Q: What does GGA-PBEsol give for ZnAl₂SnBi₄ (space group I4̄2m) (remark: without LO-TO splitting)?
A: The highest-frequency Γ mode without LO–TO splitting is 284 cm-1.

Q: What does GGA-PBEsol give for Al3GaSb2Bi2 (space group Fmm2) (-1% uniaxial strain along [010]) (remark: without LO-TO splitting)?
A: The highest-frequency Γ mode without LO–TO splitting is 316 cm-1.

Q: What does r²SCAN give for KNbSe₂ (space group P6₃/mmc) (remark: without LO-TO splitting)?
A: The highest-frequency Γ mode without LO–TO splitting is 304 cm-1.

Q: What does GGA-PBEsol give for Ti₂RuAl₅ (space group Cmmm) (remark: without LO-TO splitting)?
A: The highest-frequency Γ mode without LO–TO splitting is 373 cm-1.

Q: What does GGA-PBEsol give for CoNbO3 (space group R-3) (remark: not the ground state; without LO-TO splitting)?
A: The highest-frequency Γ mode without LO–TO splitting is 555 cm-1.

Q: What does optPBE-vdW give for MgTi₂Ir (space group Fm3̄m) (remark: without LO-TO splitting)?
A: The highest-frequency Γ mode without LO–TO splitting is 324 cm-1.

Task: estimate the GGA-PBEsol result for CsCuO (space group Cmcm) (remark: without LO-TO splitting).
Answer: highest-frequency Γ mode without LO–TO splitting 623 cm-1

Task: estimate the GGA-PBEsol result for PbCaS₂ (space group R3̄m) (remark: without LO-TO splitting).
Answer: highest-frequency Γ mode without LO–TO splitting 250 cm-1

Task: estimate the GGA-PBEsol result for Be₃Zn₅S₇Se (space group P3m1) (remark: without LO-TO splitting).
Answer: highest-frequency Γ mode without LO–TO splitting 623 cm-1

Q: What does GGA-PBEsol give for Ru₂Si (space group Fm3̄m) (under an applied pressure of 12 GPa) (remark: without LO-TO splitting)?
A: The highest-frequency Γ mode without LO–TO splitting is 437 cm-1.

Q: What does HSE06 give for TaCo₂Al (space group Fm3̄m) (under biaxial strain of -1.5% in the (001) plane) (remark: without LO-TO splitting)?
A: The highest-frequency Γ mode without LO–TO splitting is 333 cm-1.

Task: estimate the GGA-PBEsol result for SnPb₂SiO₈ (space group Immm) (remark: without LO-TO splitting).
Answer: highest-frequency Γ mode without LO–TO splitting 731 cm-1

Task: estimate the PET-OMAD-S (machine-learned potential) result for Pt₂Ge₂TeS (space group P2₁) (under an applied pressure of 20 GPa) (remark: without LO-TO splitting).
Answer: highest-frequency Γ mode without LO–TO splitting 354 cm-1

Task: estimate the GFN1-xTB (tight binding) result for ordered InP₀.₈Sb₀.₂ (space group Cm) (ε_[100] = +3%, uniaxial) (remark: without LO-TO splitting).
Answer: highest-frequency Γ mode without LO–TO splitting 332 cm-1

Task: estimate the GGA-PBEsol result for TaAgCu₂ (space group Fm3̄m) (remark: without LO-TO splitting).
Answer: highest-frequency Γ mode without LO–TO splitting 211 cm-1

Task: estimate the r²SCAN result for MgCd₃S₂Se₂ (space group R3m) (under an applied pressure of 1.5 GPa) (remark: without LO-TO splitting).
Answer: highest-frequency Γ mode without LO–TO splitting 329 cm-1